Computed values

formula  case  method  remark  ground-state intrinsic atomic orbital charge q_IAO of Hf [e]
(001)-oriented monoclinic HfO2 on amorphous SiO2  Hf atom (bonded to 4 O at 1.94 to 2.23 Å and 1 Hf at 3.23 Å; 1.7 Å from the defect's centre; 1.0 Å into the monoclinic HfO2 from the interface) at an O vacancy (charge 0; 0.8 Å into the monoclinic HfO2 from the interface) in a stack  HSE06  one small model of the interface  1.20